Calculated properties

formula  functional  first-neighbor distance to Ta at the foot of the step [Å]  QTAIM charge at the foot of the step [e]  magnitude of the Hirshfeld spin moment at the step's foot [Bohr magnetons]
W monomer at a close-packed step on Ta(110)  DFT-PBEsol  2.45  -0.68  0.00